Computed values

[r2SCAN] Y2CrO6 [I-42m, #121]: 11 component of the elastic stiffness tensor in Voigt notation = 182 GPa, 12 component of the elastic stiffness tensor in Voigt notation = 109 GPa, 13 component of the elastic stiffness tensor in Voigt notation = 105 GPa, 33 component of the elastic stiffness tensor in Voigt notation = 210 GPa, 44 component of the elastic stiffness tensor in Voigt notation = 8.8 GPa, 66 component of the elastic stiffness tensor in Voigt notation = 76.4 GPa
[r2SCAN+rVV10 and r2SCAN] Ag2Ga2Te3S [C2]: 44 component of the elastic stiffness tensor in Voigt notation = 21.2 GPa, 55 component of the elastic stiffness tensor in Voigt notation = 14.7 GPa, 66 component of the elastic stiffness tensor in Voigt notation = 27.7 GPa, 15 component of the elastic stiffness tensor in Voigt notation = -9.4 GPa, 25 component of the elastic stiffness tensor in Voigt notation = 1.4 GPa, 35 component of the elastic stiffness tensor in Voigt notation = 2.0 GPa